| Crystal | Symmetry | Method | Result |
|---|---|---|---|
| VMoGe4 | C2/m | r2SCAN | magnetic moment 0.00 μB per atom |
| Ag3GeSe2S2 | C2 | r2SCAN | wavelength (dip in reflectance) 440 nm; reflectance (dip in reflectance) 18 % |
| Sr2CuO2F2 | I4/mmm | r2SCAN shifted to the HSE06 gap | refractive index at 589 nm (across c) 2.37; refractive index at 589 nm (along c) 1.67 |
| dirubidium chromate | Pnma | r2SCAN | bulk modulus 28 GPa |